{"formula": "MgCo2As2 (magnesium cobalt arsenide)", "sg": "Fmmm", "xc": "hybrid DFT (HSE06)", "net magnetic moment μ [Bohr magnetons per atom]": 0.32}
{"formula": "Ti2MnSe4S2", "sg": "C2/m", "xc": "rVV10", "net magnetic moment μ [Bohr magnetons per atom]": 0.32}
{"formula": "Ba2CaFeO6 (barium calcium iron oxide)", "sg": "Fm-3m", "xc": "DFT (LDA)", "net magnetic moment μ [Bohr magnetons per atom]": 0.39}
{"formula": "scheelite GdNbO4", "xc": "N12", "net magnetic moment μ [Bohr magnetons per atom]": 1.17}
{"formula": "CrCu8", "sg": "I4/mmm", "xc": "HSEsol", "net magnetic moment μ [Bohr magnetons per atom]": 0.49}
{"formula": "YMnAu4", "case": "(110) film, about 8 Å thick, with Cu for the outermost Au", "xc": "hybrid DFT (HSE06)", "net magnetic moment μ [Bohr magnetons per atom]": 0.77}
{"formula": "intermetallic Pd3Ni2", "sg": "C2/c", "xc": "hybrid DFT (HSE06)", "net magnetic moment μ [Bohr magnetons per atom]": 0.61}
{"formula": "intermetallic V2Fe4Ni3Pt3", "sg": "I4/mmm", "xc": "DFT (PBEsol)", "net magnetic moment μ [Bohr magnetons per atom]": 1.02}
{"formula": "CdCoOS", "case": "(100) surface slab, about 11 Å thick (on the ordered crystal's own axes)", "xc": "DFT (PBEsol)", "net magnetic moment μ [Bohr magnetons per atom]": 0.52}
{"formula": "Ni8Sb (nickel antimonide)", "sg": "I4/mmm", "xc": "DFT (r2SCAN)", "net magnetic moment μ [Bohr magnetons per atom]": 0.40}
{"formula": "Mg4Zn2CoNiF16", "sg": "P-1", "xc": "DFT (LDA)", "net magnetic moment μ [Bohr magnetons per atom]": 0.21}
{"formula": "Cs2UBr6 (cesium uranium bromide)", "sg": "Fm-3m", "xc": "MGGAC", "net magnetic moment μ [Bohr magnetons per atom]": 0.22}
{"formula": "WCoGe (tungsten cobalt germanide)", "sg": "P-62m", "case": "(10-10) slab, 15.6 Å film", "xc": "hybrid DFT (HSE06)", "net magnetic moment μ [Bohr magnetons per atom]": 0.57}
{"formula": "intermetallic Ru2CoNi (11-20) surface", "sg": "R-3m", "case": "5.2 Å film", "xc": "DFT (PBEsol)", "net magnetic moment μ [Bohr magnetons per atom]": 0.48}
{"formula": "Cs2NiBr5 (cesium nickel bromide)", "sg": "I4mm", "case": "(100) slab, 18.8 Å film", "xc": "HISS", "net magnetic moment μ [Bohr magnetons per atom]": 0.12}
{"formula": "RbMgCrBr6 (rubidium magnesium chromium bromide)", "sg": "P312", "xc": "DFT (PBEsol)", "net magnetic moment μ [Bohr magnetons per atom]": 0.33}
{"formula": "intermetallic RuCo2Ni2Al5 (11-20) surface", "sg": "Cm", "case": "6.1 Å film", "xc": "hybrid DFT (HSE06)", "net magnetic moment μ [Bohr magnetons per atom]": 0.29}
{"formula": "intermetallic Mn3Zn2Ga2 (100) surface", "sg": "C2/m", "case": "4.5 Å film", "xc": "hybrid DFT (HSE06)", "net magnetic moment μ [Bohr magnetons per atom]": 1.58}
{"formula": "FeNi3B2 (iron nickel boride)", "sg": "Fmm2", "xc": "DFT (LDA)", "net magnetic moment μ [Bohr magnetons per atom]": 0.35}
{"formula": "intermetallic RhCo3Ni2 (11-20) surface", "sg": "P3m1", "case": "7.6 Å film", "xc": "vdW-DF-C09", "net magnetic moment μ [Bohr magnetons per atom]": 1.16}
{"formula": "HfMnAu4", "sg": "P4/mmm", "xc": "DFT (r2SCAN)", "net magnetic moment μ [Bohr magnetons per atom]": 0.69}
{"formula": "intermetallic Ni3AgCo2Sn2", "sg": "Pm", "xc": "DFT (r2SCAN)", "net magnetic moment μ [Bohr magnetons per atom]": 0.45}
{"formula": "MnFeB2 (manganese iron boride)", "sg": "Amm2", "case": "(010) slab, 5.8 Å film", "xc": "DFT (PBEsol)", "net magnetic moment μ [Bohr magnetons per atom]": 0.89}
{"formula": "Cu3O2F2 (010) surface", "sg": "P21/c", "case": "6.0 Å film", "xc": "DFT (PBEsol)", "remark": "doubtful: two programs disagree under PBEsol", "net magnetic moment μ [Bohr magnetons per atom]": 0.15}